According to r²SCAN, stishovite (SiO2) (P42/mnm) has a ΔE relative to P6222 of 132.4 meV atom⁻¹.